First-principles data

CsRbPtI6 (F-43m, #216); PBE+SOC (remark: doubtful: the gap is so narrow that the bands may be inverted); average electron effective mass 0.37 m_e
Rb4MoS4 (P-43m, #215); DFT (PBE) (remark: doubtful); average electron effective mass 1.01 m_e
gamma-trigermanium tetranitride (Fd-3m, #227); DFT (PBE); average electron effective mass 0.18 m_e
Al6In2Te2Se3S3 (P3m1, #156); PBE+D3(BJ); average electron effective mass 0.93 m_e
boron nitride (BN) (P-6m2, #187), 2D sheet, N = 3 layers; r2SCAN+rVV10; average electron effective mass 0.49 m_e
In2SeS (P-3m1); PBE+D3(BJ); average electron effective mass 0.10 m_e
MoSTe (R3m); PBE+D3(BJ); average electron effective mass 0.56 m_e
lutetium orthoniobate (LuNbO4) (P21, #4); DFT (PBEsol); average electron effective mass 2.15 m_e
InGaSc2O6 (R3); DFT (PBE); average electron effective mass 0.39 m_e
Ga3AlInAsSb4 (Cm, #8); DFT (r2SCAN); average electron effective mass 0.04 m_e
MoSSe (P63mc, #186); PBE+D3(BJ); average electron effective mass 0.54 m_e
Zn2Ge2As3P (C2, #5); DFT (PBE) (remark: doubtful: the gap is so narrow that the bands may be inverted); average electron effective mass 0.02 m_e